Calculated properties

1. ordered Hf0.5Zr0.5O2 [No. 115]: WC theoretical band gap 4.2 eV